First-principles data

(20-1)-oriented ZrTa5C5 surface in C2/m / r²SCAN / specific surface energy 2.03 J m⁻²
CuHgZnScTe4 in I-4, (001) surface / r²SCAN / specific surface energy 0.27 J m⁻²
(120)-oriented zinc titanium nitride surface in Pna21 / r²SCAN / specific surface energy 1.75 J m⁻²
Zn3WN4 in Pmn21, (120) surface / r²SCAN / specific surface energy 1.07 J m⁻²
(021)-oriented TiFeSi2 surface in Pbam / r²SCAN / specific surface energy 2.01 J m⁻²
(001)-oriented Pt5Si4 surface in P21/m / LDA / specific surface energy 1.69 J m⁻²
(11-2)-oriented CsW3S7 surface in C2 / r²SCAN+rVV10 (remark: may be polar) / specific surface energy 0.78 J m⁻²
(110)-oriented lithium dimolybdate surface in P-1 / r²SCAN+U+rVV10 / specific surface energy 0.50 J m⁻²
Ir2FeAl in Fm-3m, (110) surface / r²SCAN / specific surface energy 2.24 J m⁻²
(103)-oriented La2CoO4 surface in I4/mmm / r²SCAN (remark: may be polar) / specific surface energy 1.04 J m⁻²
(103)-oriented TiW2MnFe5Al3 surface in I-4m2, no spin / r²SCAN (remark: may be polar) / specific surface energy 3.79 J m⁻²
(001)-oriented bismuth selenide chloride surface in Pnma / r²SCAN / specific surface energy 0.19 J m⁻²